First-principles data

Calculations on ZnIn$_2$Bi (space group P4/mmm) with r2SCAN+rVV10 yield a number of 3d electrons per zinc atom in filled states of 10, a band center ε_3d − E$_F$ of occupied Zn states of -7.59 eV, a number of 5s electrons per indium atom in filled states of 1.5, a band center ε_5s − E$_F$ of occupied In states of -4.69 eV, a number of 5p electrons per indium atom in filled states of 2.0 and a band center ε_5p − E$_F$ of occupied In states of -3.82 eV.
Calculations on Sr2InPuO6 (space group P21/c) with r2SCAN meta-GGA yield a density-of-states mass of conduction electrons of 18 m_0, an electron effective density of states (Nc) at 300 K of 1.9e+21 cm^-3, an energy separation to the next conduction band of the same spin of 0.00 eV, an energy separation to the opposite-spin conduction band minimum of 0.48 eV, an effective mass (holes) of 4.9 m_0 and a hole density-of-states effective mass of 3.8 m_0.
Calculations on OsOF$_5$ (space group Pna2$_1$) with r2SCAN+rVV10 yield a ⟨μ$_{spin}$(Os)⟩ including induced moments of 1 μ_B.
Calculations on orthorhombic PrBO$_3$ with r2SCAN meta-GGA yield an energy spacing of the two uppermost valence bands of 0.00 eV.